First-principles data

Crystal & Symmetry & Case & Theory & Remark & Result \\
\hline
LaPdMgGa2 & F222 & - & DFT-PBEsol & doubtful: it relaxed to a cell whose proportions differ from the given one's by over 8%; without LO-TO splitting & maximum zone-center phonon frequency (no LO-TO splitting) 271 cm-1 \\
Sn$_3$Ge$_8$Si & P3m1, #156 & under +4.5% shear between [11$\bar{2}$0] and [0001] & PET-MAD-S 1.6 (machine-learned potential) & - & lowest Γ-point phonon frequency excluding acoustic modes (imaginary reported as negative) 33.29 cm-1 \\